Crystal; System; Functional; Remark; Stable charge with the Fermi level at the VBM of monoclinic HfO2 [e]; Stable charge with the Fermi level at the CBM of monoclinic HfO2 [e]
vacant O site near the interface of (001)-oriented monoclinic HfO2 on amorphous SiO2; d = 2.6 Å from interface 2 into the monoclinic HfO2 layer, site with 4 Hf nearest neighbours; HSE06; "one site in one model; shallow levels aren't counted"; 2; 0.00